Computed values

formula & symmetry & system & functional & remark & result \\
\hline
ThTiB4 & Cmmm & C substituting for B (site 2 of 3), 6.25% C & r2SCAN meta-GGA & - & DOS near EF (about ±0.4 eV) 0.243 states/eV per atom \\
Ir4Mn3Al & Im-3m & - & DFT (PBEsol) & - & DOS near EF (about ±0.4 eV) 0.611 states/eV per atom; spin polarisation near the Fermi level 65.53 %; max. atomic spin moment ms 3.300 μB \\
CuI & R3m & Zn substitutional on Cu (ZnCu) (site 4 of 4), doped with 25% zinc & DFT (PBEsol) & doubtful: the moment doesn't fit the electron count, so bands are partly filled on this k-mesh & net spin magnetisation per cell 0.755 μB; max. atomic spin moment ms 0.201 μB \\
Pb2TeSe & P4/mmm & - & DFT (PBEsol) & - & mean atomic volume 31 Å³/atom \\
ZrTiSeS5 & Pm & - & vdW-DF-cx & - & hole conductivity effective mass (directional harmonic mean) 0.616 mₑ \\
BaNa2S2 & P-3m1 & (11-20) surface, 13.6 Å film & HSE06@PBE & - & calculated band gap 3.4 eV \\
ScGe2SbS5 & P3m1 & two-dimensional structure, 1-layer & HSE06 hybrid DFT & doubtful & calculated band gap 1.2 eV \\
HfSeTe & P3m1 & two-dimensional structure, 4L & PBE+D3(BJ) & - & mean nearest-neighbor separation 2.734 Å; distance between the outermost atomic planes 22.54 Å; average layer spacing d_avg 6.386 Å \\